Calculations on a neutral Sr vacancy defect in Sr$_{2}$IrZn$_{7}$ [No. 115] (30-site supercell) with r2SCAN yield a density of states within about 0.4 eV of the Fermi level of 0.473 states/eV per atom.